{"compound": "cubic perovskite lithium metaniobate", "method": "MACE-MPA-0 (machine-learned potential)", "bulk modulus B0 [GPa]": 177, "lab value": "LiNbO3 (trigonal, R3c): bulk modulus 117.38 GPa (single crystal, 298 K, Hill average of single-crystal constants, adiabatic, ultrasonic pulse)"}
{"compound": "NaAgNb2O6", "space_group": "R3", "method": "SevenNet-0 (machine-learned potential)", "enthalpy of formation [eV/atom]": -2.13}
{"compound": "Ga2AlPAs2", "space_group": "P3m1", "system": "-2.4% uniaxial deformation along [0001]", "method": "MACE-MPA-0 (machine-learned potential)", "V/N [Å3/atom]": 22.3}
{"compound": "AuGaCl4", "space_group": "C2/m", "method": "PET-OMat-S+D3(BJ) (machine-learned potential)", "V/N [Å3/atom]": 23.6}
{"compound": "TiNiGe", "space_group": "F-43m", "system": "on the lattice of TiNiSn", "method": "GGA-PBEsol", "modulus of rigidity (Hill average) [GPa]": 62.61, "Hill-averaged Young's modulus [GPa]": 147.9, "elastic constant C11 [GPa]": 144.4, "elastic constant C12 [GPa]": 43.73, "elastic constant C44 [GPa]": 72.43}
{"compound": "Cu2NF", "space_group": "P-4m2", "method": "GGA-PBE", "DOS within ~0.2 eV of EF [states/eV per atom]": 0.339, "⟨vF⟩ [10⁵ m/s]": 3.391}
{"compound": "MgScAlO4", "space_group": "R3m", "system": "+1.6% uniaxial deformation along [11-20]", "method": "SevenNet-l3i5 (machine-learned potential)", "ΔE vs. the undeformed cell [meV atom⁻¹]": 1.506, "uniaxial stress (+ tensile, − compressive) [GPa]": 2.708}
{"compound": "ordered In0.25Ga0.75Te", "space_group": "P3m1", "system": "-2% uniaxial deformation along [1-100]", "method": "PBE+D3(BJ)", "ΔE vs. the undeformed cell [meV atom⁻¹]": 2.403, "uniaxial stress (+ tensile, − compressive) [GPa]": -1.202}